Simulation summary

We ran r2SCAN+rVV10 on triclinic Mg4Sb2S7 (P-1) (non-spin-polarized) and found that its volume per atom is 20.1 Å3/atom.